DFT results

amorphous InGaZnO4, reaction Ga-O + NH3 → Ga-NH2 + H-O of one molecule with one Ga-O bond, at one 1.91 Å bond picked for a low transition state, with the attacked Ga bonded to 5 O, and the leaving O to 2 Ga and 1 In at angles of 104° and 105° to the bond, at the transition state; r2SCAN+rVV10 (remark: a learned potential made the glass; other bonds change too); net atomic charge on the attacked Ga (Bader) 1.93 e; Bader charge q(O) of the leaving atom -1.30 e; Bader charge q of the N from the incoming molecule -1.30 e; AIM charge on the hydrogen atom being transferred 0.62 e